{"compound": "Ti2PoS3", "space_group": "P-6m2", "system": "wavelength: 633, thickness: 10", "method": "r2SCAN, from the optical spectrum", "plasma frequency of the conduction electrons [eV]": 4.63}
{"compound": "KBi intermetallic", "space_group": "P4/mmm", "method": "r2SCAN+rVV10, from the optical spectrum", "plasma frequency of the conduction electrons [eV]": 6.49}